When an ordered monolayer of the phosphonic acid C12H24F3O3P (R-PO(OH)2 → RPO3H* + H*, R = 12,12,12-trifluorododecyl, H* on a surface anion) on bare (101)-oriented anatase TiO2 substrate (3.45 × 10¹⁴ molecules/cm², 2 per cell) is calculated with rev-vdW-DF2 (remark: this kind of calculation missed its lab check), the ML thickness (top atom of uncoated substrate to top atom of film, leaving out H) is 13.2 angstrom.